First-principles data

compound  space group  system  lab value  theory  remark  result
KYIn₂Sb₂  #25  at a pressure of 3 GPa  -  LDA  doubtful  near-Fermi-level density of states (DOS, window half-width ≈ 0.2 eV) 0.241 states/eV per atom
MnZn  #221  -  Mn0.50Zn0.50 (alloy, β1, CsCl type, Pm-3m): ordered moment = 3.4 μB (for Mn, canted, total Mn moment, neutron diffraction)  PBE  -  near-Fermi-level density of states (DOS, window half-width ≈ 0.2 eV) 0.493 states/eV per atom; ⟨vF⟩ 2.889 10⁵ m/s; DOS spin polarization near EF -52.60 %; maximum site-projected spin moment 2.727 μ_B
MgSiO₃  #155  -  MgSiO3 (perovskite, Pnma): bulk modulus = 247 GPa  PBE  -  compression modulus 203 GPa
Ta₃WC₄  #10  -  -  MACE-MPA-0 (machine-learned potential)  -  energy measured from that of the C2/m ordering with an unlike-pair fraction of 46% 13.02 meV/atom
GaAlP₂  #115  -  -  PBE  without LO-TO splitting  top zone-centre optical mode 423 cm^-1
AlB5N6  Amm2  at 4.5 GPa  -  HSE06@PBE  -  theoretical band gap Eg 3.34 eV
InGaN₂  #156  +1% uniaxial deformation along [112̄0]  -  MACE-MPA-0 (machine-learned potential)  -  volume 13.9 Å^3/atom
Hg₂SSe  #115  +0.5% uniaxial deformation along [001]  -  r2SCAN  -  lowest zone-center optical phonon frequency (negative if imaginary) 14.05 cm^-1
KBiHf₂O₆  #12  -  -  PBE  -  reciprocal of the direction-averaged inverse hole effective mass 0.717 mₑ
Au7Ag  Pmmm  +1.5% uniaxial strain along [001]  -  PBEsol  -  D(EF) 0.310 states/eV per atom
Zr₃Cr₂Ga₆  #59  -  -  PBE  -  volume 16.6 Å^3/atom
CaLuCrO4  Cmcm  -  -  PBE+U  -  maximum site-projected spin moment 2.830 μ_B